DFT results

With LDA, we obtain for a neutral vacancy on the Al sublattice (site 1 of 4) in AgAl7 (P4/mmm) (32 atoms per supercell) a density of states within about 0.4 eV of the Fermi level of 0.378 states/eV per atom.
Calculations on a neutral vacancy on the Pt sublattice in B33 HfPt (24 atoms per supercell) with PBEsol yield a density of states within about 0.4 eV of the Fermi level of 0.597 states/eV per atom.
With LDA, we obtain for a neutral H interstitial in Ta3Mo2 (I4/mmm) (25-atom cell) a density of states within about 0.4 eV of the Fermi level of 0.789 states/eV per atom.
Calculations on a substitutional Sb impurity at the Mo site (3-fold site) in MoVS3Te (P3m1) (substitution level 1/6) with LDA yield a density of states within about 0.4 eV of the Fermi level of 0.508 states/eV per atom, a spin polarisation near the Fermi level of -15.17 %, a net spin moment of the cell of 3.852 μB and a largest spin moment on one atom of 0.676 μB.
With TASK, we obtain for NbIr (Pnma) a density of states within about 0.4 eV of the Fermi level of 0.574 states/eV per atom.
With r²SCAN+rVV10, we obtain for In substituting for Pt (next to 6 Se) in Sn2Pt2S3Se5 (P3m1) (1 in 6) a density of states within about 0.4 eV of the Fermi level of 0.199 states/eV per atom.
With AM05, we obtain for MoRu4Ni3 (Pmm2) a density of states within about 0.4 eV of the Fermi level of 1.162 states/eV per atom.
Calculations on a substitutional Mn dopant in Cu (doped with 12.5% manganese) with r²SCAN+rVV10 yield a density of states within about 0.4 eV of the Fermi level of 0.330 states/eV per atom, a spin polarisation near the Fermi level of -12.92 %, a net spin moment of the cell of 4.171 μB and a largest spin moment on one atom of 3.955 μB.
With r2SCAN, we obtain for a neutral Y vacancy in YAuSi (P63/mmc) (24-atom cell) a density of states within about 0.4 eV of the Fermi level of 0.455 states/eV per atom.
Calculations on MnN (I4/mmm) with MS-B86bl yield a density of states within about 0.4 eV of the Fermi level of 0.342 states/eV per atom and a largest spin moment on one atom of 3.263 μB. In the lab, MnN (θ, tetragonally distorted rocksalt, I4/mmm) shows an ordered moment of 3.3 μB (for Mn, 298 K, neutron powder diffraction).
With TM, we obtain for a substitutional Ir impurity at the Co site (next to 4 Co and 8 Pt) in FeCo3Pt4 (I4/mmm) (substitution level 1/12) a density of states within about 0.4 eV of the Fermi level of 0.846 states/eV per atom, a spin polarisation near the Fermi level of -44.22 % and a largest spin moment on one atom of 3.121 μB.
Calculations on SnGeSi4 (P3m1) with BEEF-vdW yield a density of states within about 0.4 eV of the Fermi level of 0.076 states/eV per atom.